dimerized Si(100) slab (2×1 reconstruction, one terminal H per dimer atom), band of the wag of CH2 bonded to two C (one mode per cell) at the reacting site after the step Si-H* + Si(nPr)(OMe)3 → Si-Si(nPr)(OMe)2* + MeOH, slab model with a cell area of 1.2 nm² by rev-vdW-DF2 (remark: not checked against measurements; the product may have lower forms) → out-of-plane IR intensity per cell 1.8 km/mol